{"compound": "CuAu-ordered InGaSb2", "method": "DFT-PBEsol", "computed band gap [eV]": 0.00, "observed": "Ga0.5In0.5Sb (alloy, F-43m): band gap 0.43 eV"}
{"compound": "IrPd2NiSi2", "space_group": "#156", "method": "DFT-PBEsol", "computed band gap [eV]": 0.00}
{"compound": "In4AlP2As3(11-20) surface", "space_group": "#160", "system": "6.4 Å thin film", "method": "PBE+D3(BJ)", "computed band gap [eV]": 0.66}
{"compound": "K4PbO4", "space_group": "P-1", "method": "DFT-HSE06", "computed band gap [eV]": 3.27}
{"compound": "fluorite-type MgF2", "space_group": "Fm-3m", "method": "DFT (LDA)", "computed band gap [eV]": 6.14, "observed": "MgF2 (P42/mnm): band gap 12.0 eV"}
{"compound": "beta-H2NiO2", "method": "DFT-HSE06", "computed band gap [eV]": 4.77, "observed": "optical gap 3.7 eV (approximate, p-type, discharged electrode material, optical absorption)"}
{"compound": "Sn3GeTe4", "space_group": "#160", "method": "DFT-HSE06", "computed band gap [eV]": 0.21}
{"compound": "In2PAs", "space_group": "R3m", "system": "(11-20) surface, 8.6 Å film", "method": "DFT-PBEsol", "computed band gap [eV]": 0.96}
{"compound": "NaGe2N3(110) surface", "space_group": "#36", "system": "15.1 Å thin film", "method": "HSE06@PBE", "computed band gap [eV]": 3.20}
{"compound": "InGaAlN3", "space_group": "#156", "method": "HSE06@PBE", "computed band gap [eV]": 1.94}
{"compound": "ZnSe(110) surface", "system": "11.8 Å thin film", "method": "DFT-HSE06", "computed band gap [eV]": 3.02, "observed": "bulk ZnSe (F-43m): band gap 2.6 eV (300 K)"}
{"compound": "Zn3SiSe", "space_group": "P3m1", "method": "rev-vdW-DF2", "computed band gap [eV]": 0.00}